DFT results

r2SCAN run on ytterbium yttrium oxide YbYO₄ (Cm) (remark: doubtful) finished: directional harmonic mean hole mass ⟨1/m_h*⟩⁻¹ = 2.030 m₀